tetragonal Ca2LuRuO6 [P4/mmm, no. 123] by SevenNet-l3i5 (machine-learned potential) -> E_form -2.20 eV per atom
orthorhombic Mg5Sc3 [Cmmm, no. 65] by LDA (remark: doubtful: it includes the strain energy of another functional's geometry) -> E_form -0.02 eV per atom
triclinic BaAg2SiS3Se [P1, no. 1] by WC (remark: doubtful: it includes the strain energy of another functional's geometry) -> E_form -0.88 eV per atom
Y3Ge7 [Cmmm] by PBEsol -> E_form -0.61 eV per atom